Computed values

According to HSE06+D3, triclinic FeSb3C8N8H20F24 in P1 (remark: the magnetic order is undecided) has a maximum atomic magnetic moment μ_max of 2.49 μB and a magnetization of 0.05 T.

At the r²SCAN level, the (101) orthorhombic YPd2Si surface in Pnma shows a vacuum work function of 3.08 eV.

At the r2SCAN+rVV10 level, monoclinic Al2Si2O7 in P2_1/c shows a net magnetization of 0.00 μB per atom.

According to the study of doping limits (r2SCAN, against HSE06's band edges), orthorhombic Sr5Sn2As6 in Pbam has an upper limit of the Fermi level under n-type doping, measured down from the CBM of -0.77 eV and an EF − EV at the p-type doping limit of -0.41 eV.

At the r2SCAN+rVV10 level, orthorhombic GdIrSb in Pnma (remark: the magnetic order is undecided) shows a net magnetization of 0.00 μB per atom.

According to r2SCAN+rVV10, Hf2NbTe2 in I4/mmm has a specific surface energy of the easiest face in its most favourable termination of 0.24 J m⁻² and an electron work function for the energetically most favorable surface orientation and termination of 4.00 eV.

At the r2SCANh level, layered hexagonal MgMoN2 shows a computed band gap of 1.28 eV.

According to r2SCAN with independent particles and HSE06's gap, at 589 nm, triclinic Sc4Ti3O12 in P-1 (gap: HSE06, wavelength: 589, thickness: 500) has a n at 589 nm (for ħω < direct Eg) of 2.25 and a birefringence Δn at 589 nm for a photon energy below the direct gap of 0.081.